Computed values

At the r2SCAN+rVV10 level, Al(NMe2)3 adsorbed on bare α-Al2O3(0001) (adsorbed as the whole molecule, 0.73 per square nanometre) (remark: partly dissociated, with a bond stretched by over 18%) shows a closest bonding distance of adsorbate Al to surface O of 1.97 Å, a closest bonding distance of adsorbate N to surface Al of 1.93 Å, a maximum change in Al–N bond length upon adsorption of 0.356 Å and a maximum change in C–N bond length upon adsorption of 0.034 Å.